Computed values

F6HfNa2 in C2/c, No. 15 by DFT (r2SCAN) => formation enthalpy -3.63 eV atom⁻¹
Cd2Cs2O3 in P21/m, No. 11 by r²SCAN+rVV10 => formation enthalpy -1.29 eV atom⁻¹